{"compound": "CrCuK4S4", "space_group": "I222, no. 23", "system": "(001) biaxial strain, ε = +1%", "method": "PBEsol", "total magnetic moment per atom [Bohr magnetons per atom]": 0.30}